First-principles data

RS-DDH gives Na substituting for Se in β-GaSe (space group P63/mmc) (1 in 16) a computed E_LUMO − E_HOMO of 0.000 eV.
AM05 gives a neutral As self-interstitial (As_i) in Al2As5Ga5Sb2 (space group P1) (28-atom cell, from the pure elements) (remark: doubtful: it includes the strain energy of another functional's geometry) a defect formation enthalpy ΔHf of 2.80 eV.
optB86b-vdW gives Al4PAs2Sb (space group I-42m) a computed max. energy gap near EF of 1.185 eV and a computed E_LUMO − E_HOMO of 1.185 eV.
SOGGA gives the (10-10) surface of AlAuCa (space group P-62m) (18.5 Å film) a computed bandgap energy of 0.00 eV.
HSE06 predicts that the (10-11) surface of Ca4Pd2Au (space group R-3m) (12.7 Å film) (remark: doubtful: it includes the strain energy of another functional's geometry) has a surface energy per unit area of 0.71 J/m2.
r2SCAN predicts that the (100) surface of HgMgSe2 (space group Pna21) (14.8 Å film) has an ionization energy of 6.04 eV.
PBEsol predicts that the (100) surface of Fe8Pt (space group I4/mmm) (4.3 Å film) has a WF of 4.00 eV.
r2SCAN+rVV10 predicts that a neutral Zr vacancy in CrTi2ZrN4 (space group P4/mmm) (32-atom cell) has a N(E) within ~0.4 eV of EF of 0.373 states/eV per atom, a spin polarisation of the electronic states near the Fermi level of 9.14 % and a largest local magnetic moment (spin contribution) of 2.573 μB.
r2SCAN gives a neutral K interstitial in KAgSiF6 (space group P312) (27-atom cell, from the pure elements) a defect formation enthalpy ΔHf of -1.13 eV.
PBEsol gives AlGaIn2S2SeTe (space group Pm) a mass per unit volume of 5.135 g/cm³, an average nearest-neighbor distance of 2.506 Å, a lattice constant a of 4.627 Å, a unit-cell parameter b of 3.959 Å, a unit-cell edge length c of 10.54 Å and a cell angle beta (conventional cell) of 90.82 deg.
r2SCAN predicts that Ru4Ni (space group Immm) has a N(E) within ~0.2 eV of EF of 0.914 states/eV per atom.
r2SCAN predicts that a neutral Ni antisite on the Pd site (Ni_Pd) in AlNiPdRh (space group F-43m) (32-atom cell) has a mean outward NN displacement Δr around the defect of -0.079 Å and a largest displacement magnitude among host-lattice atoms of 0.090 Å.
SCAN gives the (100) surface of SrHN (space group Cmcm) (12.9 Å film) an electron affinity χ of 1.17 eV.
MS1 predicts that AlAs2GaIn6N6 (space group Cm) has a N(E) within ~0.4 eV of EF of 0.084 states/eV per atom.
PET-OMAD-S (machine-learned potential) predicts that the (100) surface of CdHg2Se5Zn2 (space group Imm2) (6.2 Å film) has a surface energy per unit area of 0.31 J/m2.
v2-sregTM predicts that Ga5IrTi (space group P4/mmm) has a N(E) within ~0.4 eV of EF of 0.449 states/eV per atom.
LDA gives a sheet of MgSn7O8 (space group Amm2) (1 layer) (remark: doubtful) an electron affinity χ of 2.33 eV.
r2SCAN gives an atomically thin sheet of ReS4W (space group P-1) (2 layers) an ionization energy of 5.90 eV.
PBEsol gives AsGaNa (space group C2/m) an atomic volume of 23.0 Å³ per atom.
PBEsol gives the (101) surface of CuFe4Rh5 (space group P4/mmm) (11.7 Å film) a total magnetic moment per atom of 1.77 μ_B/atom.
r2SCAN predicts that FGeSr (space group C2/m) has a harmonic average of the effective mass of holes over crystal directions of 0.870 m_e.
BEEF-vdW gives CsRbMgCdSb2 (space group Pmm2) an atomic volume of 37.4 Å³ per atom.
r2SCAN gives In substituting for Ge (site 2 of 2) in La8PtGe5 (space group I-4) (1 in 10) a substitutional energy of 1.36 eV.
PBEsol gives PoSe3 (space group Im-3m) an atomic volume of 25.1 Å³ per atom.
PBEsol predicts that the (11-20) surface of rhombohedral O4SrU (5.8 Å film) has a surface energy per unit area of 0.95 J/m2.
PBEsol predicts that Na incorporated on the Ca sublattice (Na_Ca) in Ca2O4Sn (space group Pbam) (1 in 8) has a substitutional energy of 4.91 eV.
PBEsol predicts that the (010) surface of orthorhombic F3Yb (13.5 Å film) has a WF of 8.31 eV.
r2SCAN+SOC predicts that Zr incorporated on the W sublattice (Zr_W) in orthorhombic P2W (1 in 12) has a N(E) within ~0.4 eV of EF of 0.189 states/eV per atom.
MACE-MPA-0 (machine-learned potential) predicts that Pb incorporated on the Bi sublattice (Pb_Bi) in AuBi2Y (space group P4/mmm) (1 in 16) has a substitutional energy of 0.12 eV.
r2SCAN gives MoPt5V4 (space group P4/mmm) a lattice constant a of 2.688 Å and a unit-cell edge length c of 19.69 Å.
r2SCAN gives the (110) surface of InLa3Mg2 (space group P4/mmm) (11.0 Å film) a WF of 3.20 eV.
PBEsol gives a neutral Pt-on-Zn antisite (5-fold site) in Y3Pt2Zn9 (space group C2/m) (28-atom cell, from the pure elements) (remark: doubtful: it relaxed to a cell whose proportions differ from the given one's by over 8%) a defect formation enthalpy ΔHf of -1.00 eV.